Simulation summary

N-type carriers in H₁₀Mg₃Sr₂ (C2/m) was studied in r2SCAN with spin–orbit coupling, where its 900 K Seebeck coefficient when doped to 1e+18 carriers per cubic centimeter equals -645 μV K⁻¹, its 900 K Seebeck coefficient when doped to 1e+19 carriers per cubic centimeter equals -447 μV K⁻¹, its 900 K Seebeck coefficient when doped to 1e+20 carriers per cubic centimeter equals -252 μV K⁻¹ and its 900 K Seebeck coefficient when doped to 1e+21 carriers per cubic centimeter equals -89 μV K⁻¹. Within r2SCAN with spin–orbit coupling, holes in the valence band of witherite (BaCO₃) (Pnma) is found to have a 900 K Seebeck coefficient when doped to 1e+18 carriers per cubic centimeter of 812 μV K⁻¹, a 900 K Seebeck coefficient when doped to 1e+19 carriers per cubic centimeter of 614 μV K⁻¹, a 900 K Seebeck coefficient when doped to 1e+20 carriers per cubic centimeter of 415 μV K⁻¹ and a 900 K Seebeck coefficient when doped to 1e+21 carriers per cubic centimeter of 217 μV K⁻¹.